DFT results

* F adsorbed on clean Si(100)-p(2×2) with tilted dimers, 6.8 atoms/nm², removal of one surface atom as SiF2(g), 1.18 nm² cell: rev-vdW-DF2//r²SCAN+rVV10 (remark: not checked against measurements; an upper bound) lowest removal energy found among the sites, with any ligands supplied by the surface 4.12 eV